Computed values

compound	space group	system	method	result
Y6Bi17TiO36 (yttrium bismuth titanium oxide)	P1	-	DFT-r2SCAN	formation energy -1.95 eV per atom
monoclinic gallium telluride	C2/m	Ag interstitial (Ag_i)	r2SCAN+rVV10, against HSE06's band edges	defect's donor level, below the conduction-band bottom 0.46 eV; defect's acceptor level, above the valence-band top 1.22 eV; defect's deepest level, from the nearer band edge 0.46 eV
Mg8Hg16Cd7GeS32	I-42m	(103) facet	DFT-r2SCAN	surface energy 0.44 J/m²
BaZnGeS4	I222	-	an estimate of Ce³⁺'s light (r2SCAN+U ΔSCF and a learned potential's force constants)	estimated Stokes shift of Ce³⁺ 0.14 eV; estimated width of each of Ce³⁺'s two emission bands at 300 K 147 meV